- PtMn5 (No. 65), [001], [100] shear strain component = +3.38%: PET-OMat-S (machine-learned potential) energy relative to the unstrained cell 4.787 meV/atom, shear stress 3.603 GPa
- Cu2BaS2 (No. 139), [001], [100] shear strain component = +5.4%: PBE0 calculated smallest direct gap 1.555 eV [expt.: unstrained Cu2BaS2 (α, Pnma): band gap 2.3 eV]